DFT results

Crystal; Space group; System; Functional; Remark; Result
CrB-type HfAl; Cmcm; r2SCAN structure, axes a < c < b; PBEsol + Boltzmann transport with a constant mean free path; "the same calculation in r2SCAN missed its lab check; so anisotropic that a polycrystal's value can lie far from the mean"; "weak-field ordinary Hall coefficient at 295 K with the magnetic field along the a axis 11.8 ×10⁻¹⁰ m³/C; ordinary R_H at 295 K (H ∥ b, low-field limit, negative if electron-like) 1.18 ×10⁻¹⁰ m³/C; low-field ordinary Hall coefficient R_H at 295 K for B ∥ c 2.06 ×10⁻¹⁰ m³/C; directional mean of the ordinary Hall coefficient for ω_cτ ≪ 1 at 295 K (R_H < 0 for electrons) 5.01 ×10⁻¹⁰ m³/C"
PtAl; P213; -; r²SCAN; not checked against measurements; ballistic conductance per cross-sectional area of the bulk crystal for [1-10] transport at 300 K 0.196 ×10¹⁵ S/m²
Gd-doped tetragonal (P42/nmc) ZrO2 with Gd on 6.25% of cation sites and compensating vacancies on 1.56% of O sites; -; coherent with the (001) plane of the polar phase at +1% biaxial strain, in its own most stable orientation, one SQS supercell (Zr30Gd2O63); LDA; not checked against measurements; "pseudocubic short-axis length 5.017 Å; length of the middle pseudocubic axis 5.093 Å; longest pseudocubic lattice parameter 5.268 Å"
otherwise H-terminated Si(001)-(2×1); -; reaction GeH4(g) → GeH3* + H* (dissociative adsorption) at the two atoms of one dimer (bare Ge and bare Ge), surface supercell of 2.36 nm²; r²SCAN+rVV10; -; "ΔZPE‡ (transition state minus adsorbed state) -0.05 eV; ΔZPE of the transition state relative to the separated reactants -0.02 eV; ZPE contribution to the adsorption energy of the precursor state before reaction 0.02 eV; ΔE_ZPE of the product state, referenced to the separated reactants 0.04 eV"
bare W(110); -; "reaction C6H18NSi2* + H2O → SiMe3(NHSiMe3) + OH* at a full inhibitor layer of hexamethyldisilazane (bound by SiMe3(NHSiMe3) → Si2C6H18N* + ½ H2; 2.0 per nm²), 1.48 nm² cell"; RPBE//r²SCAN+rVV10; "r2SCAN+rVV10 missed its lab check on layers' densities and losses; a higher saddle may lie on the way; includes a rearrangement of the surface; some of the layer's molecules broke further as it was packed"; reaction barrier from the adsorbed state 0.14 eV
interstitial N in a stack of amorphous SiO2 between TaN(001) electrodes with 4.0 more O per nm²; -; 2.0 Å from the electrode's outer plane at interface 1, 8.0×10¹³ per cm²; PBEsol; one site in one model; "electrons donated by the defect to the electrode (Bader) -1.10; Bader effective charge of the N atom (negative = electrons gained) -1.55 e"
HfSn2 intermetallic; P6_222, #180; at the r2SCAN equilibrium geometry; LAK + Boltzmann transport with a constant mean free path; not checked against measurements; "Δρ_⊥/ρ_0 (orbital, averaged over three axes, Bλ = 100 T·nm) 1.1 %; Δρ_⊥/ρ_0 (orbital, averaged over three axes, Bλ = 1000 T·nm) 43 %; orbital magnetoresistance with field parallel to current (average of three axes, B times mean free path = 100 T nm) 0.73 %; orbital magnetoresistance with field parallel to current (average of three axes, B times mean free path = 1000 T nm) 20 %"
α-AlF3(01-12) at its fivefold-coordinated site; -; reaction Al* + 3 F* + THF(g) → Al vacancy + AlF3(THF)(g) at a top Al atom (originally bonded to 5 F), cell area 1.92 nm²; rev-vdW-DF2//r²SCAN+rVV10; not checked against measurements; total reaction energy per atom removed 3.16 eV
a single Ni adatom on graphene; -; -; r²SCAN+rVV10; -; "shortest distance to an C atom at the transition state of the lowest-barrier hop 1.91 Å; adatom z coordinate at the saddle point of the easiest hop, with the clean surface's topmost atom at z = 0 1.85 Å; Bader charge at the saddle point of the lowest-barrier hop 0.37 e; absolute Hirshfeld spin moment of the adatom at the saddle point of the easiest hop 0.00 μ_B"
am-HfO2 with a surface OH concentration of 6.7 per nm²; -; "N atom (bonded to H, N and C; donating an H bond to O) of intact adsorbed benzotriazole, adsorbed at a surface density of 0.84 × 10¹⁴ per cm²"; HSE06 ΔSCF on r²SCAN+rVV10 geometries; "its lab check passed, but had no case like this; one small patch, and a learned potential made the glass"; N 1s core ionization energy (relative to the vacuum level of the surface with no adsorbate, calibrated using one experimental peak) 405.83 eV
gas-phase reaction P(iBu)3 → P(iBu)2 + iBu; -; -; r²SCAN-D4//PBE0-D3(BJ); -; reaction enthalpy for bond cleavage at 298 K 268.0 kJ mol⁻¹
pristine Mo(110) compared with an amorphous Si3N4 surface carrying 4.3 NH2 and 4.3 NH groups per nm²; -; "initial uptake of bis(cyclopentadienyl)dihydridomolybdenum after the inhibitor aniline (100 Pa; a layer with a one-molecule gap in each cell wherever it stays), partial pressure of the precursor: 10 Pa"; transition-state theory on r²SCAN+rVV10 (no better than guessing on published processes); "this method missed its lab check on sticking probabilities; first steps on ideal surfaces, not a film's selectivity; one patch of a glass that a learned potential made; the slab has a lower form; this approach missed its lab check on selectivity; uptake on Mo(110) may be too high"; "log10 of the ratio of the uptake rate on Mo(110) to that on Si3N4 at 150 °C 21.8; log10 of the ratio of the uptake rate on Mo(110) to that on Si3N4 at 250 °C 18.7; log10 of the ratio of the uptake rate on Mo(110) to that on Si3N4 at 350 °C 16.6"
gas-phase dissociation BH2(NEt2) → BH(NEt2) + H; -; -; ωB97M-V//ωB97X-D3(BJ); not checked against measurements; energy required to break the bond at T = 0 K 4.57 eV
amorphous In-Ga mixed oxide with a molar In-to-Ga ratio of 1:1; -; O atom (bonded to 1 In and 3 Ga at 1.92 to 2.19 Å), quenched sample no. 1, free of defects; r²SCAN; "such values missed their lab check; a learned potential made the glass; the sign means little, as η is near 1"; "nuclear quadrupole coupling constant C_Q of ¹⁷O -1.56 MHz; η_Q 0.95"
β-Si3N4(0001) with 6.0 NH2 and 6.0 NH per nm²; -; "band of the symmetric C-H stretch of CH3 bonded to N (mixed with the C-H stretch of CH3 bonded to N; 2 modes per cell) at the reacting site after the step N-H* + HfCp(NMe2)3 → N-Hf(C5H5)(NMe2)2* + HNMe2, 1.5 nm² cell"; rev-vdW-DF2; the product may have lower forms; mean length of the bonds involved in the stretch 1.112 Å
tungsten silicide WSi2; I4/mmm, #139; freestanding 0.44-nm-diameter nanowire oriented along the [001] direction, 9 atoms per unit cell, composition W3Si6; PBEsol on rescaled r²SCAN geometries; "not checked against measurements; partly reconstructed from the ideal cut"; "excess energy with respect to bulk at 0 K 1.957 eV per atom; (E − E_bulk)/A at 0 K (A the nominal surface area) 2.60 J/m²"